crystal; space group; method; permittivity at 633 nm (ε1); permittivity at 633 nm (ε2)
Ti3Nb2B6; Cmmm; DFT (r2SCAN); 3.3; 22